Calculated properties

crystal  space group  system  functional  remark  result
purple plague (AuAl2)  -  molybdenum-for-gold substitution, with 6.25% molybdenum  rMS-RPBEl  -  electronic density of states near the Fermi level (within about 0.4 eV) 0.379 states/eV per atom
Ba7BiSb2O2  I4/mmm  neutral O vacancy, 24-atom cell  PBEsol  -  electronic density of states near the Fermi level (within about 0.4 eV) 0.700 states/eV per atom
α-CTa2  -  neutral missing carbon atom, Ta-rich environment, 27 atoms per supercell  r²SCAN  -  formation energy 1.17 eV
Pt2NiAl3  R3m  Ga substituting for Al (site 2 of 3), 8.33% Ga  HSE06  -  electronic density of states near the Fermi level (within about 0.4 eV) 0.351 states/eV per atom
Hf6GaBi2  P-62m  neutral oxygen interstitial defect, 27-site supercell  r²SCAN  -  largest atomic shift in the host crystal 0.194 Å
Ba2SnTe3 (001)  C2/c  18.1 Å thick film  TM  -  electron affinity χ 2.27 eV
SrS6  C2/c  -  MACE-MPA-0 (machine-learned potential)  -  formation enthalpy -0.48 eV per atom
Rb2NaMnH6  P-3m1  -  MACE-MPA-0+D3(BJ) (machine-learned potential)  without LO-TO splitting  highest-frequency Γ mode without LO–TO splitting 1462 cm^-1
CaMg2MnSe4  Fmmm  As substituting for Se (next to 1 Ca, 4 Mg and 1 Mn), 1 in 16  HSE06  doubtful: it includes the strain energy of another functional's geometry  energy of substitution 2.47 eV
ordered TlBr0.8I0.2  C2/m  -  HSE06  -  atomic volume 39.8 Å3/atom
IrCo3Ni4  C2/m  -  r²SCAN  -  electronic density of states near the Fermi level (within about 0.4 eV) 1.003 states/eV per atom; spin polarization near E_F -61.62 %; maximum atom-resolved spin moment 2.002 μ_B
Ba2CoN2  -  (001)-oriented film, approximately 13 Å thick, indexed in the unit cell of the ordered structure  LDA  -  electronic density of states near the Fermi level (within about 0.2 eV) 0.587 states/eV per atom; spin polarization near E_F 79.26 %; maximum atom-resolved spin moment 0.748 μ_B